{"compound": "antifluorite Mg2Ge", "space_group": "Fm-3m", "method": "DFT (r2SCAN)", "lattice thermal conductivity along a at 300 K by the Boltzmann equation in r2SCAN [W/(m K)]": 10.12, "lattice thermal conductivity along b at 300 K by the Boltzmann equation in r2SCAN [W/(m K)]": 10.12, "lattice thermal conductivity along c at 300 K by the Boltzmann equation in r2SCAN [W/(m K)]": 10.12, "free path beyond which half of the heat is carried at 300 K by the Boltzmann equation in r2SCAN [nm]": 14.6, "mean lattice thermal conductivity with one isotope of each element at 300 K by the Boltzmann equation in r2SCAN [W/(m K)]": 10.85, "share of the heat-carrying phonons' scattering that is by four-phonon collisions at 300 K by the Boltzmann equation in r2SCAN [%]": 7.9, "experiment": "thermal conductivity 0.1 W/(cm K) (298 K, modulated Angström method), thermal conductivity 6.6 W/(m K) (antifluorite, lattice part)"}
{"compound": "rhombohedral Ga3GeTe2", "space_group": "R3m", "method": "r2SCAN+rVV10", "volume [Å³/atom]": 27.6}
{"compound": "Zr2V2C3", "space_group": "C2/m", "system": "(201) surface", "method": "DFT (r2SCAN)", "work function [eV]": 3.71}
{"compound": "orthorhombic Zn3FeSe4(122)", "space_group": "Pmm2", "method": "DFT (r2SCAN)", "surface energy [J/m2]": 0.42}